DFT results

formula; case; functional; remark; isotropic hyperfine coupling constant A_iso of the 183W nucleus with the most spin density, charge state +4 [MHz]
W_Zn with added H near the a-Al2O3/a-InGaZn4O7 interface; 0.0 Å from interface 1 on the amorphous Al2O3 side; HSE06; "one site in one model; the passivant doesn't stay bonded at the defect; its depth differs with its charge; this method missed its lab check"; -165.5